- FSG (SiOF) with 7 at.% F (modeled as Si$_{36}$F$_{8}$O$_{68}$), reaction Si-O + HF → Si-F + H-O of one molecule with one Si-O bond, single site chosen for a low-energy product: bond length 1.63 Å, Si under attack with 4 O neighbors, departing O with 2 Si neighbors and a bond angle of 123°: transition-state theory on r²SCAN+rVV10 (remark: not checked against measurements; the glass is a bond-switching model; may be several orders of magnitude too high; no tunnelling or back reaction) log10 of the first-order rate constant in s⁻¹ at 25 °C for a molecule adjacent to the bond -6.3, log10 per-bond rate (s⁻¹, equilibrated with 1 bar of gas, 25 °C) -6.7